Calculated properties

r2SCAN meta-GGA gives Cu2B2Te3Se (space group C2) a volume per atom of 20.4 Å³/atom.